formula, space group, theory, maximum spin moment within an atomic sphere [μB]
FeRh6Ir, P4/mmm, r²SCAN, 3.37